DFT results

Q: What does ωB97X-D3(BJ) give for the gas-phase oxygen transfer Ru(dmbd)(CO)2 + N2O → RuO(dmbd)(CO)2 + N2 (dmbd: 2,3-dimethylbutadiene) (remark: spin-contaminated)?
A: The transition-state entropy at 298 K and 1 bar (relative to the separated reactants, singlet path) is -149.5 J/(mol K) and the zero-point contribution to the transition-state enthalpy (relative to the separated reactants, singlet path) is -6.3 kJ/mol.

Q: What does ωB97X-D3(BJ) give for the gas-phase ligand exchange SiH2Cl2 + Al(N(CH3)2)3 → SiHCl2N(CH3)2 + AlH(N(CH3)2)2?
A: The ΔS<sub>TS</sub> (298 K, 1 bar, singlet, step 2 of 2, vs. separated reactants) is -197.2 J/(mol K) and the ΔZPE‡ relative to separated reactants (singlet path, step 2 of 2) is 10.3 kJ mol⁻¹.

Task: estimate the ωB97X-D3(BJ) result for the gas-phase ligand exchange Ru(Me-amd)2(CO)2 + Al(CH3)3 → Ru(Me-amd)(CH3)(CO)2 + Al(Me-amd)(CH3)2 (Me-amd: N,N'-dimethylacetamidinate).
Answer: ΔS<sub>TS</sub> (298 K, 1 bar, singlet, step 1 of 2, vs. separated reactants) -239.9 J/(mol K) and ΔZPE‡ relative to separated reactants (singlet path, step 1 of 2) 12.6 kJ mol⁻¹

Task: estimate the ωB97X-D3(BJ) result for the oxidative addition reaction RuH<sub>2</sub>(PF<sub>3</sub>)<sub>3</sub> + H<sub>2</sub> → RuH<sub>4</sub>(PF<sub>3</sub>)<sub>3</sub> in the gas phase.
Answer: ΔS<sub>TS</sub> (298 K, 1 bar, singlet, step 2 of 2, vs. separated reactants) -129.8 J/(mol K) and ΔZPE‡ relative to separated reactants (singlet path, step 2 of 2) 11.0 kJ mol⁻¹